Calculated properties

Within GW (G₀W₀@LDA), brucite (MgH2O2) (under biaxial strain of +3% in the (0001) plane, other dimensions fixed) is found to have a calculated band gap Eg of 7.24 eV.